{"formula": "AlAsO4", "sg": "I41md", "xc": "PBE", "net moment [μB per atom]": 0.0}
{"formula": "ZrSn2O6", "sg": "P-31m", "xc": "r2SCAN", "net moment [μB per atom]": 0.0}